Calculated properties

| Compound | Case | Functional | Remark | d_TS(O-H), breaking bond [Å] | TS imaginary mode frequency with a frozen slab (absolute value) [cm⁻¹] | q_ads(TS), net Bader charge [e] | Zero-point vibrational energy correction to the forward reaction barrier [eV] |
|---|---|---|---|---|---|---|---|
| transfer of one hydrogen atom from HCOOH* to the surface, leaving HCOO*, on Mo(321) initially covered with 2.4 Cp rings/nm² | 1.67 nm² cell | rev-vdW-DF2 | the layer has a lower arrangement that the search missed | 1.26 | 1293 | -1.32 | -0.17 |
| H₂O(ads) → OH(ads) + H(ads) on the Ir(100) surface | - | rev-vdW-DF2 | - | 1.46 | 953 | -0.17 | -0.17 |